PdPt2Fe3 (P4/mmm), UUD spin structure / PBEsol / net magnetic moment 0.52 μB per atom
Mg3Cu4Sn (I4/mmm) / HSE06 (remark: without LO-TO splitting) / highest zone-center phonon frequency 280 cm⁻¹
GeSnS2Te2 (P-3m1) / BEEF-vdW / volume 26.4 Å³ per atom
Mo2As3 (C2/m), +1% uniaxial strain along [001] / PBEsol / density of states within about 0.2 eV of the Fermi level 0.397 states/eV per atom / energy relative to the unstrained cell 0.941 meV/atom / uniaxial stress, positive in tension 1.758 GPa
HCl3 (P21/m) / rev-vdW-DF2 (remark: doubtful) / lattice constant b 3.822 Å
A15 trimolybdenum silicide (Pm-3n), -3% [001] uniaxial strain / PET-OMAD-S (machine-learned potential) / energy relative to the unstrained cell 18.92 meV/atom / uniaxial stress, positive in tension -14.62 GPa
ordered Si0.25Ge0.75 (P-4m2) / LDA / volume 21.6 Å³ per atom
Ti2MoGe2 (P4/mbm) / rMS-RPBEl / volume 15.6 Å³ per atom
AlCuMgTe3 (Cm) / PBEsol / volume 28.9 Å³ per atom
ScRhSnAl4 (P4/mmm), +0.5% biaxial strain in the (100) plane / r2SCAN / lattice constant c 6.858 Å / density 4.941 g/cm³ / mean distance to the nearest neighbour 2.655 Å / shortest distance from Sc to its first shell of neighbours 2.992 Å / longest distance from Sc to its first shell of neighbours 3.029 Å / strain normal to the (100) plane -0.244 %
Mg2Y2MnS6 (C2/m), on the lattice of Mg2Sc2MnS6 / r2SCAN / largest spin moment on one atom 4.388 μB
Cs2LiFeC6N6 (Fm-3m) / PBEsol / formation energy -0.13 eV per atom
silica (P212121), +2% (010) biaxial strain, out-of-plane dimension fixed / BEEF-vdW / hole mass (harmonic mean over directions) 1.834 m_e
IrTiSr2O6 (C2/m) / r2SCAN / volume 12.1 Å³ per atom
ZnMnLa2As2S2 (P-4m2), (100) biaxial strain, ε = -0.5% / PBEsol / volume 21.9 Å³ per atom
G-phase Al12Mn, under 5 GPa / OFR2 / volume 14.9 Å³ per atom
Cr2B (I4/mcm), -2% biaxial strain in the (001) plane / WC / calculated band gap 0.00 eV [measured: unstrained Cr2B (tetragonal, I4/mcm): band gap 0 eV (metallic, no gap)]
TeSeO4 (Ima2), -4.5% (100) biaxial strain, out-of-plane dimension fixed / mTASK / calculated smallest direct gap 3.988 eV
Pd5YCaAsP (P4mm) / MACE-MPA-0 (machine-learned potential) / lowest optical phonon at the zone centre (negative if imaginary) 54.56 cm⁻¹
BaRu2AsP (I4mm) / r2SCAN / lattice constant a 4.090 Å / lattice constant c 12.37 Å / density 7.148 g/cm³ / mean distance to the nearest neighbour 2.559 Å
Al8Ga4PtCoLa2 (I4/mmm) / PET-OMat-S (machine-learned potential) / shear modulus (Hill average) 49.38 GPa / Young's modulus (Hill average) 123.8 GPa / elastic constant C11 146.3 GPa / elastic constant C12 51.54 GPa / elastic constant C13 57.86 GPa / elastic constant C33 127.5 GPa
TiCs2F2Cl4 (C2/m) / r2SCAN / volume 28.8 Å³ per atom
Zn6CuPtBa2 (Fm-3m) / SevenNet-l3i5 (machine-learned potential) / lowest optical phonon at the zone centre (negative if imaginary) -72.73 cm⁻¹
ferroelectric lithium tantalate (R3c), uniaxial strain ∥ [1-100]: +2%, transverse dimensions constant / HSE06 / mean electron effective mass 0.85 electron masses